We ran DD-RSH-CAM+SOC on AuCsSeTe<sub>2</sub> [#15] and found that its theoretical E<sub>g</sub> is 1.40 eV.